Calculated properties

| Crystal | Case | Method | Remark | Result |
|---|---|---|---|---|
| process *cyclo-C5H5 → *CHCHCHCHCH on the Rh(111) facet | - | harmonic transition-state theory on rev-vdW-DF2 | this method missed its lab check on barriers | log10 of the forward rate constant in s⁻¹ (200 °C) 1.6; log10 of the forward rate constant in s⁻¹ (300 °C) 3.6; log10 of the forward rate constant in s⁻¹ (400 °C) 5.0; log10 of the backward rate constant in s⁻¹ (300 °C) 6.3 |
| the gas-phase dissociative electron attachment e⁻ + AlMe2(O2CH) → AlMe2⁻ + O2CH | - | r²SCAN-D4//ωB97X-D3(BJ) | not checked against measurements | thermochemical threshold energy at 0 K 4.94 eV |
| a-TiO2 slab with 4.1 surface OH per nm² | reaction [C4H9S]* + TiCl4 → Cl* + [C4H9S]TiCl3 at a full inhibitor layer of butanethiol (bound by BuSH + OH* → C4H9S* + H2O; 2.7 per nm²), in-plane cell area 1.46 nm² | HSE06-D3(BJ)//r²SCAN+rVV10 | not checked against measurements; one patch of a glass that a learned potential made | reaction energy (from the separated reactants to the separated products) 0.39 eV |
| In_1 on clean InAs(110) | - | transition-state theory on HSE06//r²SCAN+rVV10 with r²SCAN+rVV10's prefactor | the same calculation in r2SCAN+rVV10 missed its lab check on barriers | rate per path of hopping in the second easiest direction (25 °C) 46000 s⁻¹; rate per path of hopping in the second easiest direction (100 °C) 1.5e+06 s⁻¹; rate per path of hopping in the second easiest direction (250 °C) 8e+07 s⁻¹; rate per path of hopping in the second easiest direction (400 °C) 7.2e+08 s⁻¹ |
| MoCl2* → MoCl* + Cl* on Mo(321) | - | optB88-vdW//rev-vdW-DF2 | this method puts whole depositions too far uphill | reaction energy (each species adsorbed separately) -0.35 eV |
| GaN | point defect Br_N | DD-RSH-CAM + a hydrogenic model with r²SCAN's band mass | - | transition level above valence band (+2/+1) 3.52 eV; transition level below conduction band (+2/+1) 0.11 eV; transition level above valence band (+1/0) 3.61 eV; transition level below conduction band (+1/0) 0.03 eV |
| (0001)-oriented wurtzite Al0.67Sc0.33N between short-circuited titanium-terminated TiN(111) electrodes | 8 cation planes thick, ordered alloy with zigzag chains of the rarer cation, at -1% biaxial strain, rock-salt TiN strained to fit the film, abrupt single-domain model | PBEsol with a finer k-mesh on r²SCAN+rVV10 geometries | the same calculation in HSE06 missed its lab check; the electrode is strained by up to 6.5% | electron barrier (interface that the polarization points away from) 0.64 eV; electron barrier (interface that the polarization points toward) 1.66 eV; hole barrier (interface that the polarization points away from) 2.39 eV; hole barrier (interface that the polarization points toward) 1.37 eV |
| superlattice of alternating rutile TiO2 and HfO2 layers in the (001) orientation | sublayers of 5 and 1 cation planes, stress-free C2/m structure, axes as in undistorted rutile, ordered a ≤ b | PBEsol on r²SCAN+rVV10 geometries | not checked against measurements; the rutile cell can't hold a distortion that may lower it | mean Born effective charge of Ti along a 6.07 e; mean Born effective charge of Ti along b 6.07 e; mean Born effective charge of Ti along c 7.22 e; mean Born effective charge of Hf along a 5.72 e; mean Born effective charge of Hf along b 5.72 e; mean Born effective charge of Hf along c 7.47 e |
| Si(100)-(2×1), with one H on each dimer atom | reaction Si-H* + SiMe3(OMe) → Si-SiMe3* + MeOH (ligand exchange on a hydrogen-ended surface), 1.18 nm² cell | RPBE//r²SCAN+rVV10 | not checked against measurements | adsorption energy before reaction (negative if bound) 0.30 eV; reaction energy (from the separated reactants to the separated products) 0.95 eV; reaction energy (from the separated reactants to the adsorbed products, before desorption) 1.22 eV; desorption energy of the gaseous product -0.27 eV |
| the aqueous conversion of [Ni(C2H7NO)2(H2O)2]²⁺ (octahedral, triplet, ligand bound by 2 alcohol OH and 2 amine N, protonated at coordinated alcohol O ×2) to [Ni(C2H7NO)2(H2O)3]²⁺ (octahedral, triplet, ligand bound by 2 alcohol OH and 1 amine N, protonated at coordinated alcohol O ×2) | balanced by liquid water; ligand, in any protonation state: ethanolamine | LC-ωPBE-D3(BJ)/SMD//B3LYP-D4 with no outer waters | not checked against measurements | standard Gibbs energy change at 25 °C 38.3 kJ/mol |
| 4H-SiC | point defect H_i, 4H phase, in the +1 charge state | PBEsol (partly with r²SCAN force constants) + T-matrix | not checked against measurements; the defect's scattering is probably a little low; a weak resonance can come from the cell's size; rough, as an atom is too loosely held to be harmonic; rough, as it relaxed to another structure than r2SCAN's; that move may be an artifact of one k-point; rough, as its distortion may be an artifact of one k-point | resonant phonon-scattering frequency 6.3 THz |
| low-density a-InGaZnO4 model with ρ = 5.53 g·cm⁻³ | In atom (bonded to 6 O; 3.96 Å from the defect) at an O vacancy (charge 0; the missing O was bonded to 2 In and 1 Ga; nearest metals Ga at 1.8 Å, In at 1.8 Å, In at 2.7 Å, Ga at 2.9 Å and Zn at 3.3 Å) | r2SCAN meta-GGA | such values missed their lab check, which had only other elements; a learned potential made the glass | quadrupole coupling C_Q of ¹¹⁵In 150 MHz; field-gradient asymmetry η 0.67 |